| formula | symmetry | method | result | lab value |
|---|---|---|---|---|
| chalcopyrite cadmium silicon diarsenide | - | r2SCAN | orientationally averaged effective hole mass (harmonic average) 0.161 m₀; Γ-point frequency of the computational cell's topmost phonon branch 385.2 cm-1 | - |
| NaCrSe2 | R3m | r²SCAN+rVV10 | orientationally averaged effective hole mass (harmonic average) 1.167 m₀; maximum spin magnetic moment on a single atom 3.086 μB | NaCrSe2 (R-3m): ordered moment = 2.36 μB (for Cr, powder neutron diffraction) |